Computed values

formula; system; theory; remark; mean Bader charge before the modification (lifted surface Hf bonded to 6 F of the added atoms) [e]; mean Bader charge after the modification (lifted surface Hf bonded to 6 F of the added atoms) [e]; mean length of the intact back bonds to O before the modification (lifted surface Hf bonded to 6 F of the added atoms) [Å]; mean length of the intact back bonds to O after the modification (lifted surface Hf bonded to 6 F of the added atoms) [Å]
initially bare amorphous HfO2 surface at an adsorbed HF coverage of 10.0 nm⁻²; 1.20 nm² cell; r2SCAN+rVV10; "a rebuilt layer, which a real surface needn't reach; one patch of a glass that a learned potential made"; 2.66; 2.88; 2.004; 2.192